Simulation summary

PBEsol gives the (0 1 0) facet of orthorhombic IrPdSi2 (space group No. 26) (6.1 Å film) a specific surface energy of 2.13 J/m². r2SCAN+rVV10 predicts that hexagonal Sc3Pt2Ag3 (space group No. 189) has a N(E) within ~0.4 eV of EF of 0.562 states/eV per atom.